Calculated properties

* ordered MgS0.5Se0.5(11-20) surface (space group No. 160), 6.2 Å thin film: PBEsol+D3(BJ) electron affinity χ 3.07 eV
* Al2BP3 (space group No. 6): DFT-PBE formation energy per atom -0.35 eV/atom
* NiAg2Cu2Al5(010) surface (space group No. 8), 4.1 Å thin film: DFT (r2SCAN) density of electronic states g(E) within roughly 0.2 eV on either side of the Fermi level 0.600 states/eV per atom
* copper monoiodide (space group No. 156): PBE+D3(BJ) cell parameter a 4.091 Å, cell parameter along the c axis 21.34 Å, mass density 6.136 g/cc, mean NN distance 2.606 Å, mean interlayer d-spacing 7.113 Å [lab value: CuI (cubic, F-43m): density = 5.62 g/cm³]
* aluminum(III) oxide(11-20) surface (space group No. 160), 4.5 Å thin film: hybrid DFT (HSE06) calculated Eg (direct) 4.797 eV [lab value: bulk Al2O3 (α, R-3c): band gap = 8.8 eV (direct)]
* LiBiCl4 (space group No. 12), freestanding sheet, thickness of 3 layers: HSE06@PBE calculated Eg (direct) 4.020 eV
* ordered Cd0.5Hg0.5Te (space group No. 160): rSCAN (remark: doubtful: so small a gap may close between the k-points) calculated bandgap energy 0.06 eV
* low quartz (silicon(IV) oxide), (0001) surface, 9.1 Å thin film: DFT-PBEsol calculated bandgap energy 3.65 eV [lab value: bulk SiO2 (hexagonal, P3121): band gap = 8.9 eV (direct)]
* caesium hexachlorogermanate, (111) thin film, t ≈ 11 Å, outermost Cs atoms replaced with Ag: DFT-PBE ionization potential (IP) 7.28 eV
* ZrSeTe (space group No. 156), freestanding sheet, 1-layer slab: PBE+D3(BJ) density of electronic states g(E) within roughly 0.2 eV on either side of the Fermi level 0.267 states/eV per atom
* Be12Ta (space group C2/m), neutral Ta-on-Be antisite (14-fold site), 26-atom cell: DFT-PBEsol density of electronic states g(E) within roughly 0.4 eV on either side of the Fermi level 0.194 states/eV per atom
* PbSnSSe(11-20) surface (space group No. 160), 6.4 Å thin film: r2SCAN+rVV10 (remark: doubtful: it includes the strain energy of another functional's geometry) specific surface energy 0.54 J/m2
* Ta2TiC3 (space group No. 71): DFT (LDA) density of electronic states g(E) within roughly 0.2 eV on either side of the Fermi level 0.314 states/eV per atom
* ullmannite-type PdSbS, Sn dopant on a Sb site (Sn_{Sb}), 1 out of 8: DFT-PBE ΔE_sub -0.20 eV
* Ti2CoAuGe2 (space group Pmn21), (100) surface, 5.7 Å film: DFT-PBEsol electron work function 4.71 eV
* Nb2S5 (space group Pmmn), sheet, 1 layer: vdW-DF2 electron affinity χ 5.72 eV